Relaxed structures from a DFT study of these cases:
- Si on Hf's site with added H near the interface of amorphous HfO2 on amorphous InGaZnO4
- Si on Hf's site near the interface of amorphous HfO2 on amorphous InGaZnO4

They can include metastable forms and reference structures, such as a clean host or a free molecule. Learned potentials proposed many of the starting structures, and made any amorphous part.

A periodic cell (Ga20Hf39In20O160SiZn20, charge +2), relaxed in HSE06:
260
Lattice="11 0 0 0 11 0 0 0 26.3517" pbc="T T T"
O 7.971 1.047 0.062
O 6.147 8.414 0.127
In 1.796 9.308 0.312
O 4.473 5.711 0.44
O 5.252 0.088 0.469
Ga 0.945 4.34 0.729
O 3.527 8.28 0.658
O 10.417 5.577 0.805
In 9.589 2.164 0.919
Zn 5.273 2.026 1.006
O 0.274 7.939 1.132
O 7.745 9.813 1.523
Zn 7.011 7.48 1.625
O 7.246 5.438 1.663
In 4.902 9.588 1.827
In 1.92 1.048 1.94
In 9.764 9.502 1.877
O 0.785 10.291 1.885
O 0.85 2.872 2.013
O 1.896 5.409 1.973
Zn 7.327 0.616 2.078
O 3.694 2.161 2.202
Ga 9.067 5.526 2.182
In 3.7 6.614 2.171
O 8.834 7.456 2.299
O 6.657 2.454 2.353
Ga 0.734 6.801 2.523
O 9.295 3.7 2.611
O 9.274 0.96 2.713
O 5.386 7.773 2.789
O 3.251 10.466 2.815
Zn 3 3.788 2.907
Zn 6.228 4.252 2.896
O 2.065 7.871 3.128
O 5.898 10.867 3.396
O 4.537 4.942 3.476
O 10.507 5.947 3.617
Ga 1.7 9.653 3.602
Zn 4.275 0.949 3.711
Zn 8.205 2.493 3.828
In 0.14 3.867 3.785
O 10.299 9.306 3.944
O 1.243 0.632 4.104
O 7.615 6.02 4.465
In 9.1 7.61 4.509
In 10.207 0.385 4.605
O 2.026 4.032 4.581
In 5.769 7.201 4.764
Ga 6.846 10.367 4.86
O 6.817 3.275 5.03
O 3.681 6.892 5.015
O 7.266 8.637 5.017
O 10.224 2.686 5.185
O 8.191 0.62 5.277
O 3.769 1.72 5.397
In 3.624 4.887 5.547
O 2.112 9.505 5.451
Ga 7.256 4.859 5.83
Zn 5.48 2.151 6.021
In 2.025 0.679 6.098
Ga 2.987 8.074 6.19
O 5.634 5.62 6.344
O 5.975 0.048 6.357
O 9.901 7.562 6.446
O 10.972 10.799 6.517
O 4.708 8.495 6.85
Zn 0.347 8.863 6.762
Ga 10.63 3.144 6.921
Ga 7.728 0.909 7.098
O 8.406 4.939 7.244
O 1.76 7.542 7.423
O 0.09 4.844 7.452
Ga 4.831 10.188 7.528
O 0.976 2 7.615
O 3.246 4.595 7.569
Ga 9.779 6.165 7.587
O 6.459 2.193 7.704
O 9.202 2.166 7.693
Zn 5.495 6.957 7.803
O 3.12 10.848 7.763
Zn 1.717 5.733 8.179
O 8.448 10.639 8.216
In 10.385 0.507 8.455
In 7.836 3.493 8.721
O 7.107 7.256 8.793
O 0.515 9.717 8.92
Zn 1.99 2.483 9.138
Ga 4.362 4.541 9.065
O 5.72 10.441 9.101
O 10.133 6.91 9.327
In 7.468 9.167 9.286
Ga 2.3 10.174 9.295
O 4.433 6.416 9.387
Zn 5.553 1.484 9.451
O 3.89 2.802 9.569
O 6.182 4.499 9.619
O 3.526 9.025 10.004
O 9.218 4.158 10.091
Ga 10.746 8.535 10.124
O 2.071 5.736 10.168
O 7.295 2.007 10.288
O 2.042 0.643 10.357
O 10.08 1.083 10.505
Ga 2.986 7.31 10.586
Ga 9.536 5.828 10.718
In 6.21 6.572 10.66
O 9.1 9.239 10.698
O 1.196 3.088 10.839
O 1.221 8.136 11.148
O 6.365 8.783 11.145
Ga 4.867 9.964 11.056
O 4.989 0.814 11.234
In 8.264 0.517 11.341
Zn 6.794 3.535 11.402
In 3.334 1.981 11.557
In 10.22 3.004 11.603
Zn 0.659 0.436 11.708
Ga 1.604 4.712 11.664
O 8.138 6.526 11.651
O 10.748 5.21 11.978
O 4.252 6.98 11.974
O 3.298 4.024 12.169
O 6.029 5.013 12.344
O 10.944 9.919 12.616
O 8.334 3.293 12.692
In 8.416 8.465 12.661
Ga 4.293 5.362 12.827
O 4.202 9.668 12.755
O 7.831 1.978 12.987
Ga 0.802 8.321 13.006
O 7.908 10.527 13.101
O 10.767 1.64 13.154
O 2.557 1.156 13.282
O 1.758 6.604 13.336
Zn 5.311 8.267 13.322
O 10.172 7.477 13.495
Zn 7.375 5.778 13.64
O 0.978 3.961 13.68
O 7.001 7.654 13.95
Zn 10.08 10.878 13.995
Hf 10.945 5.647 14.111
Zn 3.145 10.43 14.082
Hf 1.331 2.188 14.487
O 4.013 5.484 14.641
O 1.731 8.868 14.63
Hf 7.244 0.947 14.729
O 9.168 5.028 14.879
O 6.686 4.496 15.04
Hf 2.74 7.133 15.12
O 4.504 8.101 15.168
O 5.476 1.969 15.348
O 0.445 0.264 15.416
O 8.797 0.048 15.515
Hf 4.793 3.863 15.63
O 6.059 10.562 15.675
O 8.352 2.561 15.762
O 2.887 3.087 15.755
Si 8.102 4.197 15.814
O 1.094 6.019 15.78
O 3.024 10.87 15.956
O 0.429 2.567 16.265
Hf 5.84 8.695 16.504
Hf 9.934 1.294 16.639
Hf 1.246 9.827 16.674
Hf 4.655 0.677 16.842
O 7.6 7.943 16.988
O 2.425 7.883 17.088
O 10.747 8.203 17.183
O 7.969 4.82 17.298
O 5.094 4.213 17.463
Hf 1.844 3.379 17.574
O 0.097 4.505 17.678
Hf 0.804 6.547 17.736
O 10.485 10.69 17.795
O 5.171 7.323 17.893
O 4.883 9.878 17.931
O 5.999 1.382 18.193
O 3.485 2.015 18.195
Hf 9.043 8.789 18.202
Hf 6.821 6.168 18.315
O 9.392 2.022 18.415
O 2.175 10.303 18.354
O 2.29 5.215 18.636
O 8.009 10.445 18.731
Hf 3.564 8.505 18.947
O 1.064 2.244 19.003
Hf 5.247 3.133 19.228
Hf 10.216 3.713 19.321
O 8.235 7.2 19.31
O 10.716 6.104 19.446
O 1.686 7.74 19.61
Hf 9.807 0.414 19.722
Hf 2.619 0.822 19.76
O 5.913 5.197 19.754
Hf 6.565 0.409 19.967
O 10.067 9.11 19.962
O 8.693 4.652 20.239
O 6.927 2.486 20.26
O 4.648 1.286 20.411
Hf 1.557 5.766 20.506
O 3.229 9.909 20.507
O 4.335 7.555 20.576
O 0.658 0.153 20.675
O 9.859 2.213 20.844
O 4.159 3.807 20.801
O 0.543 4.102 20.899
Hf 9.37 6.482 20.958
O 8.299 0.244 21.095
Hf 0.799 9.109 21.088
O 6.167 9.891 21.413
O 2.397 1.947 21.486
Hf 4.785 5.687 21.592
Hf 7.78 3.552 21.778
O 0.271 7.024 21.787
O 8.16 7.749 21.937
Hf 0.522 2.219 21.971
O 2.696 5.978 22.08
Hf 4.318 9.195 22.209
O 6.64 5.182 22.253
Hf 4.249 2.322 22.37
Hf 8.063 9.71 22.437
O 2.207 8.711 22.541
O 10.238 9.528 22.597
O 9.05 5.338 22.704
O 4.177 0.185 22.831
O 6.316 2.449 22.872
O 5.224 7.35 23.023
O 4.275 4.271 23.227
O 8.855 2.807 23.343
O 0.711 0.79 23.51
Hf 7.321 6.681 23.539
Hf 1.655 7.026 23.516
O 0.547 3.367 23.602
O 8.615 0.019 24.057
O 7.305 8.726 24.107
O 3.372 2.073 24.325
Hf 9.805 4.373 24.403
Hf 10.507 10.403 24.438
O 4.08 9.216 24.459
O 6.211 0.307 24.585
Hf 7.385 1.996 24.606
O 0.205 6.011 24.557
O 3.066 6.346 24.73
Hf 4.213 0.186 24.869
O 5.992 5.849 24.895
O 0.744 8.611 24.916
Hf 1.313 2.024 25.063
O 8.651 6.293 25.091
Hf 4.068 4.364 25.191
Hf 4.7 7.427 25.331
O 8.319 3.601 25.644
O 5.641 3.087 25.746
Hf 10.257 7.245 25.842
Hf 7.375 10.017 25.791
O 9.391 9.188 25.896
O 10.883 0.768 25.969
O 10.828 3.289 25.964
O 2.34 3.687 26.026
O 2.463 0.337 26.128
Zn 6.879 4.763 26.259

A periodic cell (Ga20Hf39In20O160SiZn20, charge +1, net moment 1 μB), relaxed in HSE06:
260
Lattice="11 0 0 0 11 0 0 0 26.3517" pbc="T T T"
O 7.951 1.046 0.072
O 6.138 8.411 0.125
In 1.787 9.309 0.31
O 4.457 5.719 0.449
O 5.236 0.088 0.477
Ga 0.936 4.347 0.736
O 3.52 8.286 0.671
O 10.407 5.582 0.823
In 9.566 2.172 0.926
Zn 5.277 2.025 1.023
O 0.266 7.951 1.135
O 7.725 9.809 1.53
Zn 7.02 7.498 1.627
O 7.24 5.442 1.695
In 4.89 9.597 1.841
In 9.757 9.541 1.88
O 0.784 10.303 1.88
In 1.917 1.056 1.95
O 0.861 2.888 2.027
O 1.895 5.426 1.962
Zn 7.326 0.615 2.094
O 3.694 2.163 2.207
Ga 9.061 5.529 2.208
In 3.699 6.624 2.192
O 8.841 7.469 2.3
O 6.669 2.452 2.366
Ga 0.727 6.806 2.517
O 9.29 3.692 2.627
O 9.289 0.924 2.695
O 5.396 7.783 2.786
O 3.24 10.473 2.832
Zn 2.985 3.79 2.897
Zn 6.239 4.243 2.945
O 2.05 7.88 3.13
O 5.89 10.878 3.407
O 4.528 4.94 3.462
O 10.507 5.949 3.618
Ga 1.67 9.66 3.605
Zn 4.267 0.956 3.73
In 0.136 3.871 3.803
Zn 8.206 2.493 3.872
O 10.332 9.324 3.941
O 1.235 0.664 4.105
O 7.66 6.04 4.501
In 9.125 7.633 4.507
In 10.208 0.399 4.622
O 2.024 4.064 4.57
In 5.804 7.245 4.761
Ga 6.853 10.412 4.876
O 6.791 3.324 5.025
O 3.702 6.934 4.975
O 7.301 8.685 4.99
O 10.19 2.699 5.193
O 8.19 0.691 5.27
O 3.763 1.747 5.401
O 2.098 9.531 5.448
In 3.644 4.927 5.511
Ga 7.266 4.88 5.87
In 2.017 0.706 6.105
Zn 5.461 2.192 6.061
Ga 3.014 8.112 6.161
O 5.649 5.683 6.307
O 5.989 0.108 6.358
O 9.926 7.583 6.434
O 10.967 10.835 6.533
O 4.741 8.563 6.778
Zn 0.362 8.898 6.777
Ga 10.593 3.148 6.939
Ga 7.739 0.977 7.12
O 8.388 4.936 7.312
O 0.074 4.855 7.4
O 1.793 7.569 7.397
O 3.246 4.629 7.507
Ga 4.862 10.227 7.534
O 0.96 2.021 7.611
Ga 9.758 6.181 7.561
O 6.463 2.243 7.724
Zn 5.583 7.043 7.739
O 3.14 10.876 7.747
O 9.185 2.214 7.762
Zn 1.704 5.746 8.072
O 8.473 10.664 8.17
In 10.378 0.524 8.516
O 7.192 7.338 8.711
In 7.789 3.532 8.866
O 0.55 9.71 8.892
Zn 1.985 2.495 9.121
Ga 4.263 4.654 9.076
O 5.752 10.496 9.095
O 4.487 6.581 9.275
O 10.236 6.827 9.277
In 7.532 9.229 9.318
Ga 2.321 10.205 9.279
Zn 5.506 1.545 9.455
O 6.099 4.595 9.545
O 3.861 2.858 9.559
O 2.345 5.62 10.024
O 3.558 9.092 10.009
Ga 10.828 8.468 10.074
O 1.994 0.667 10.313
O 7.238 2.05 10.342
O 9.172 4.079 10.326
Ga 3.102 7.322 10.488
O 10.067 1.128 10.558
In 6.274 6.536 10.553
O 9.219 9.173 10.639
Ga 9.598 5.809 10.703
O 1.237 3.089 10.861
O 1.31 8.01 11.075
O 6.418 8.841 11.13
Ga 4.906 9.994 11.066
O 4.924 0.846 11.222
In 8.268 0.672 11.502
In 3.265 1.996 11.545
O 8.162 6.585 11.474
Ga 1.727 4.757 11.553
Zn 0.623 0.425 11.695
In 10.329 3.103 11.818
Zn 6.71 3.224 11.802
O 10.991 5.364 11.825
O 4.362 6.926 11.893
O 3.315 4.019 12.226
O 6.096 4.895 12.353
In 8.443 8.416 12.568
O 0.103 9.867 12.613
Ga 4.377 5.343 12.81
O 4.258 9.645 12.769
O 7.423 1.948 13.041
Ga 0.861 8.229 12.959
O 8.138 10.439 13.111
O 10.65 1.588 13.211
O 9.101 4.586 13.224
O 2.485 1.107 13.251
O 1.807 6.555 13.336
Zn 5.353 8.227 13.321
O 10.195 7.441 13.455
O 0.87 3.847 13.64
Zn 7.447 5.699 13.593
O 7.042 7.562 13.863
Hf 10.861 5.568 14.039
Zn 10.048 10.724 13.977
Zn 3.118 10.382 14.052
Hf 1.313 2.127 14.517
O 4.072 5.482 14.62
O 1.755 8.819 14.64
Hf 7.213 0.999 14.763
Hf 2.735 7.078 15.12
O 6.761 4.533 15.151
O 4.517 8.065 15.175
O 0.401 0.195 15.398
O 5.451 1.989 15.412
O 9.393 4.958 15.367
O 8.758 0.021 15.538
Hf 4.809 3.884 15.65
O 2.876 3.109 15.74
O 5.996 10.559 15.666
O 1.093 5.965 15.759
O 8.321 2.525 15.859
O 2.989 10.886 15.931
Si 8.122 4.164 15.994
O 0.46 2.467 16.32
Hf 5.808 8.704 16.522
Hf 9.91 1.227 16.641
Hf 1.241 9.788 16.657
Hf 4.619 0.669 16.845
O 7.562 7.926 17.007
O 2.398 7.854 17.099
O 10.722 8.174 17.173
O 5.024 4.233 17.497
O 7.891 4.713 17.498
Hf 1.839 3.357 17.58
O 0.086 4.454 17.7
Hf 0.77 6.502 17.688
O 10.465 10.644 17.814
O 5.125 7.334 17.92
O 4.851 9.882 17.95
O 5.976 1.38 18.204
O 3.465 2.004 18.201
Hf 9.03 8.774 18.203
O 2.165 10.292 18.342
O 9.391 1.982 18.432
Hf 6.775 6.178 18.357
O 2.265 5.219 18.635
O 7.984 10.423 18.743
O 1.066 2.241 19.045
Hf 3.532 8.494 18.951
Hf 5.227 3.125 19.237
Hf 10.186 3.685 19.329
O 8.21 7.196 19.329
O 10.689 6.1 19.434
O 1.665 7.745 19.632
Hf 9.786 0.39 19.736
Hf 2.591 0.814 19.763
O 5.875 5.21 19.795
Hf 6.542 0.401 19.969
O 10.046 9.089 19.976
O 6.904 2.484 20.276
O 8.689 4.642 20.284
O 4.625 1.276 20.418
Hf 1.525 5.766 20.49
O 3.18 9.899 20.525
O 4.31 7.56 20.599
O 0.641 0.139 20.679
O 4.141 3.792 20.814
O 9.841 2.192 20.862
O 0.516 4.101 20.908
Hf 9.356 6.481 20.962
O 8.271 0.237 21.103
Hf 0.798 9.098 21.083
O 6.141 9.883 21.418
O 2.381 1.931 21.502
Hf 4.756 5.684 21.61
Hf 7.752 3.551 21.795
O 0.248 7.019 21.793
O 8.134 7.741 21.945
Hf 0.507 2.223 21.972
O 2.665 5.965 22.076
Hf 4.295 9.186 22.214
O 6.614 5.174 22.277
Hf 4.229 2.313 22.377
Hf 8.045 9.703 22.443
O 2.185 8.7 22.561
O 10.21 9.526 22.607
O 9.024 5.353 22.735
O 4.159 0.179 22.84
O 6.29 2.442 22.889
O 5.203 7.345 23.04
O 4.25 4.267 23.239
O 8.826 2.814 23.363
O 0.692 0.791 23.516
Hf 1.632 7.012 23.517
O 0.52 3.366 23.611
Hf 7.309 6.675 23.551
O 8.594 0.018 24.066
O 7.292 8.723 24.115
O 3.355 2.068 24.334
Hf 9.784 4.376 24.42
Hf 10.488 10.403 24.438
O 4.059 9.214 24.472
O 6.193 0.307 24.595
Hf 7.36 2 24.623
O 0.183 6.011 24.574
O 3.049 6.343 24.733
Hf 4.196 0.184 24.876
O 5.976 5.842 24.909
O 0.722 8.611 24.921
Hf 1.293 2.023 25.07
O 8.629 6.296 25.12
Hf 4.057 4.365 25.202
Hf 4.684 7.425 25.341
O 8.305 3.602 25.671
O 5.631 3.087 25.759
Hf 7.358 10.017 25.796
Hf 10.239 7.252 25.859
O 9.375 9.196 25.908
O 10.861 0.773 25.972
O 10.815 3.293 25.979
O 2.327 3.687 26.029
O 2.446 0.339 26.132
Zn 6.868 4.774 26.287

A periodic cell (Ga20Hf39In20O160SiZn20), relaxed in HSE06:
260
Lattice="11 0 0 0 11 0 0 0 26.3517" pbc="T T T"
O 7.86 1.022 0.068
O 6.031 8.399 0.12
In 1.702 9.308 0.245
O 4.348 5.714 0.429
O 5.148 0.092 0.477
Ga 0.876 4.322 0.723
O 3.416 8.272 0.667
In 9.501 2.154 0.877
O 10.376 5.584 0.865
Zn 5.205 2.02 1.018
O 0.193 7.957 1.128
O 7.65 9.771 1.528
Zn 6.968 7.503 1.607
O 7.181 5.432 1.69
In 4.816 9.572 1.812
In 1.873 1.042 1.913
In 9.697 9.54 1.863
O 0.733 10.298 1.857
O 0.792 2.865 2.017
O 1.837 5.386 1.975
Zn 7.255 0.594 2.057
O 3.635 2.153 2.221
Ga 9.001 5.517 2.222
In 3.625 6.611 2.185
O 8.782 7.454 2.313
O 6.603 2.438 2.365
Ga 0.654 6.779 2.482
O 9.235 3.679 2.639
O 9.235 0.907 2.661
O 5.332 7.761 2.777
O 3.191 10.448 2.834
Zn 2.93 3.781 2.913
Zn 6.175 4.233 2.912
O 1.977 7.845 3.136
O 5.844 10.864 3.393
O 4.484 4.917 3.467
O 10.458 5.937 3.631
Ga 1.614 9.636 3.587
Zn 4.214 0.931 3.729
Zn 8.131 2.468 3.823
In 0.097 3.863 3.799
O 10.29 9.328 3.929
O 1.216 0.633 4.105
O 7.641 6.03 4.525
In 9.1 7.629 4.512
In 10.191 0.409 4.601
O 1.985 4.047 4.601
In 5.772 7.224 4.738
Ga 6.838 10.414 4.845
O 6.775 3.306 5.038
O 3.664 6.879 4.984
O 7.269 8.681 4.978
O 8.18 0.698 5.247
O 10.226 2.675 5.224
O 3.735 1.724 5.415
O 2.034 9.477 5.45
In 3.629 4.878 5.541
Ga 7.253 4.858 5.884
In 1.997 0.676 6.118
Zn 5.442 2.183 6.06
Ga 2.985 8.076 6.151
O 5.978 0.145 6.313
O 5.628 5.655 6.303
O 9.927 7.563 6.437
O 10.958 10.824 6.525
O 4.732 8.565 6.691
Zn 0.367 8.876 6.768
Ga 10.634 3.121 6.966
Ga 7.749 1.01 7.099
O 0.061 4.84 7.447
O 8.337 4.945 7.369
O 1.803 7.514 7.426
Ga 4.865 10.219 7.469
O 3.279 4.544 7.564
Ga 9.739 6.174 7.586
O 0.99 1.993 7.663
O 6.473 2.275 7.727
Zn 5.568 7.066 7.675
O 3.13 10.802 7.743
O 9.19 2.233 7.787
Zn 1.74 5.677 8.058
O 8.494 10.668 8.117
In 10.4 0.501 8.492
O 7.192 7.377 8.635
In 7.787 3.534 8.92
O 0.594 9.692 8.911
O 5.806 10.479 8.981
Ga 4.242 4.633 9.197
O 4.485 6.582 9.188
Zn 1.962 2.464 9.253
O 10.151 6.809 9.302
In 7.565 9.256 9.276
Ga 2.376 10.143 9.32
Zn 5.583 1.433 9.446
O 3.907 2.784 9.653
O 6.08 4.585 9.845
O 3.647 9.04 10.037
O 2.498 5.463 10.1
Ga 10.863 8.407 10.07
O 2.186 0.656 10.359
O 7.225 2.032 10.353
O 10.09 1.004 10.506
In 6.297 6.662 10.473
Ga 3.152 7.251 10.493
O 8.961 4.069 10.595
O 9.259 9.157 10.678
O 0.941 3.102 10.8
Ga 9.56 5.792 10.806
O 1.415 8.054 11.014
O 6.476 8.814 11.084
Ga 4.924 9.835 11.212
O 5.182 0.639 11.283
In 8.3 0.615 11.414
Ga 1.587 4.647 11.525
O 8.093 6.577 11.534
Zn 0.676 0.598 11.578
In 3.579 1.815 11.573
O 0.096 5.756 11.74
Zn 7.088 3.396 11.796
O 4.502 6.702 11.808
In 10.15 3.14 12.242
O 3.274 3.784 12.416
In 8.492 8.513 12.619
O 0.395 10.024 12.635
Ga 4.4 5.189 12.806
O 8.281 2.16 12.898
Ga 1.028 8.352 12.938
O 4.202 9.406 12.853
O 6.085 4.445 13.069
O 7.954 10.542 13.122
O 0.349 1.708 13.233
O 3.012 1.119 13.444
O 1.011 4.178 13.357
O 9.342 4.742 13.399
O 1.923 6.797 13.437
O 10.296 7.676 13.482
Zn 7.678 5.731 13.587
Zn 5.441 8.18 13.554
O 7.152 7.558 13.838
Hf 10.955 5.8 14.01
Hf 2.018 2.668 14.187
Zn 10.941 10.975 14.189
Zn 3.288 10.326 14.31
O 4.194 5.569 14.616
Hf 7.766 1.028 14.665
O 1.844 8.913 14.858
O 6.094 2.289 15.109
Hf 2.858 7.144 15.27
O 9.434 0.364 15.392
Hf 5.468 4.176 15.386
O 4.639 8.148 15.364
O 7.339 4.976 15.497
O 3.59 2.985 15.715
O 1.441 5.657 15.677
O 0.954 0.176 15.829
O 0.974 2.701 15.836
O 8.993 2.848 15.819
O 6.551 10.861 15.839
O 9.898 5.524 15.879
O 4.002 10.662 16.103
Si 8.716 4.409 16.232
Hf 4.919 1.306 16.522
Hf 10.527 1.492 16.736
Hf 5.694 9.165 16.742
Hf 1.056 9.5 16.88
O 7.354 8.051 16.98
O 10.572 7.978 17.085
O 2.235 7.688 17.173
O 5.493 4.357 17.359
Hf 0.414 6.115 17.351
Hf 2.041 3.32 17.455
O 0.033 4.006 17.667
O 8.343 4.631 17.811
O 4.979 7.42 17.933
O 10.415 10.478 17.854
O 6.042 1.484 18.129
O 3.621 2.215 18.213
Hf 6.582 6.177 18.166
Hf 8.925 8.681 18.15
O 2.288 10.118 18.291
O 1.17 1.754 18.366
O 9.373 1.878 18.354
O 2.11 5.151 18.485
O 5.1 9.901 18.602
O 7.92 10.331 18.683
Hf 3.474 8.44 19.029
Hf 5.301 3.216 19.213
O 8.047 7.13 19.211
Hf 9.816 3.715 19.256
O 10.555 5.975 19.271
Hf 9.601 0.341 19.647
Hf 2.615 0.732 19.61
O 5.763 5.325 19.729
Hf 6.305 0.164 19.819
O 1.63 7.742 19.759
O 9.934 8.765 19.997
O 6.872 2.575 20.257
Hf 1.356 5.718 20.328
O 4.593 1.248 20.372
O 8.594 4.745 20.451
O 0.485 0.098 20.55
O 0.465 3.928 20.636
O 2.993 9.902 20.611
O 4.218 7.569 20.7
O 9.705 2.16 20.774
O 4.145 3.788 20.778
Hf 9.229 6.639 20.865
O 8.084 0.141 21.003
Hf 0.723 9.075 21.065
O 2.278 1.9 21.292
O 5.984 9.84 21.491
Hf 4.628 5.688 21.604
O 0.119 6.908 21.738
Hf 0.4 2.172 21.84
Hf 7.596 3.589 21.821
O 7.937 7.753 21.91
O 2.505 5.853 21.958
Hf 4.124 2.287 22.301
O 6.462 5.191 22.289
Hf 4.155 9.175 22.26
Hf 7.891 9.715 22.431
O 2.043 8.623 22.594
O 10.075 9.503 22.574
O 4.034 0.189 22.835
O 8.874 5.439 22.823
O 6.151 2.428 22.904
O 5.064 7.348 23.112
O 4.115 4.244 23.204
O 8.704 2.811 23.337
O 0.609 0.763 23.442
Hf 1.516 6.886 23.417
O 0.389 3.337 23.501
Hf 7.225 6.665 23.565
O 8.494 0.026 24.044
O 7.226 8.7 24.137
O 3.234 2.071 24.275
Hf 9.681 4.364 24.373
Hf 10.396 10.381 24.382
O 3.932 9.238 24.502
O 6.104 0.269 24.58
Hf 7.264 1.968 24.602
O 0.075 5.982 24.574
O 2.945 6.305 24.682
Hf 4.104 0.208 24.863
O 5.876 5.806 24.904
O 0.601 8.602 24.903
Hf 1.188 2.03 24.985
Hf 3.981 4.338 25.165
O 8.509 6.303 25.213
Hf 4.564 7.4 25.319
O 5.542 3.053 25.742
O 8.23 3.565 25.664
Hf 7.276 9.989 25.786
O 10.769 0.782 25.905
O 10.748 3.305 25.942
Hf 10.158 7.243 25.858
O 9.294 9.203 25.906
O 2.248 3.664 25.998
O 2.357 0.36 26.117
Zn 6.832 4.788 26.261
